Calculated properties

(H$_{3}$O)LiSO$_{4}$ (space group Pna2$_{1}$, no. 33), electron carriers
functional: HSE06 + SOC
Seebeck coefficient at 900 K (doping 1e+18 per cm³): -568 μV/K
Seebeck coefficient at 900 K (doping 1e+19 per cm³): -371 μV/K
Seebeck coefficient at 900 K (doping 1e+20 per cm³): -184 μV/K

MgZr4O9 (space group C2/m), electrons
functional: r2SCAN + SOC
Seebeck coefficient at 900 K (doping 1e+18 per cm³): -691 μV/K
Seebeck coefficient at 900 K (doping 1e+19 per cm³): -493 μV/K
Seebeck coefficient at 900 K (doping 1e+20 per cm³): -295 μV/K
Seebeck coefficient at 900 K (doping 1e+21 per cm³): -103 μV/K

Cs3TbF6 (space group #225), holes
functional: r2SCAN + SOC
Seebeck coefficient at 900 K (doping 1e+18 per cm³): 843 μV/K
Seebeck coefficient at 900 K (doping 1e+19 per cm³): 645 μV/K
Seebeck coefficient at 900 K (doping 1e+20 per cm³): 447 μV/K
Seebeck coefficient at 900 K (doping 1e+21 per cm³): 248 μV/K

YSc2In3Se6 (space group C2/m), electrons
functional: r2SCAN + SOC
remark: The undoped crystal's own electrons and holes change the coefficient by 10 μV/K or more up to 10¹⁹ per cm³ at 600 K and up to 10²⁰ at 900 K, and the second set's often at heavier doping and lower temperature too. Those values, of which some even have their sign reversed, hang on the gap, and on giving electrons and holes the same relaxation time. r2SCAN usually makes a gap too narrow
Seebeck coefficient at 900 K (doping 1e+18 per cm³): 158 μV/K
Seebeck coefficient at 900 K (doping 1e+19 per cm³): -8 μV/K
Seebeck coefficient at 900 K (doping 1e+20 per cm³): -352 μV/K
Seebeck coefficient at 900 K (doping 1e+21 per cm³): -183 μV/K